DFT results

gaseous Ni(OH)(hfac)⁻, doublet, anion of: (hexafluoroacetylacetonato)(hydroxo)nickel; B2GP-PLYP-D3(BJ)//ωB97X-D3(BJ); quartet-state electronic energy with respect to the doublet state: 0.74 eV